First-principles data

WC run on Cs₂FeGaS₄ (space group C2), under biaxial strain of +1.5% in the (001) plane (remark: doubtful) finished: hole eff. mass (directional harmonic avg.) = 2.883 m0
SCAN run on InAlO₃ (space group Cm) (remark: doubtful) finished: hole eff. mass (directional harmonic avg.) = 2.901 m0